Calculated properties

* dimerized Si₀.₅Ge₀.₅(100) (2×1) with one H at each end of every dimer, after O adsorption at an areal density of 13.1 atoms per nm², removal of one surface atom as SiO(g), 1.23 nm² cell: rev-vdW-DF2//r2SCAN+rVV10 (remark: not checked against measurements; a rebuilt layer, which a real surface needn't reach; an upper bound; one random arrangement of the alloy) lowest-energy removal cost among the sites examined, any ligands taken off the surface 3.95 eV
* indium(III) phosphide, W_In, neutral, 1 unpaired electron, 1e20 defects/cm³: r2SCAN + T-matrix and Boltzmann transport (remark: this method missed its lab check; leaves out scattering by the defect's spin or reorientation; sensitive to a small gap between the defect's levels) phonon thermal conductivity at room temperature with the defect's mass mismatch but unchanged force constants 33.6 W m⁻¹ K⁻¹, κL (300 K, defect IFC perturbation only) 31.2 W m⁻¹ K⁻¹
* zero-bias MIM junction of FE Hf₀.₅Zr₀.₅O₂(001) (Pca2_1) with Au(110) on both sides, 8 cation planes thick, ordered alloy, fcc Au strained to fit the film, abrupt single-domain model, polarization counted from cubic fluorite: r2SCAN+rVV10 (remark: the same calculation in HSE06 missed its lab check; the electrode is strained by up to 6.0%; an electrode reconstructed) n-type SBH (polarization away from the interface) 3.01 eV, electron injection barrier at the electrode to which the polarization points 3.10 eV, hole barrier Φh at the interface with negative bound polarization charge 1.67 eV, hole SBH at the interface on the head side of the polarization vector 1.58 eV
* gallium(III) arsenide [F4̄3m], phosphorus replacing arsenic at the gallium core of the Lomer edge dislocation, Burgers vector 1/2⟨110⟩, line along ⟨110⟩, glide plane (001), core structure: 5/7 ring, one defect per 16.0 Å of line: HSE06 on r2SCAN geometries (remark: the same calculation in r2SCAN missed its lab check in Si; the crystal between the cell's cores is strongly sheared) segregation energy to the dislocation for charge state 0, sign chosen so that positive means attraction 0.20 eV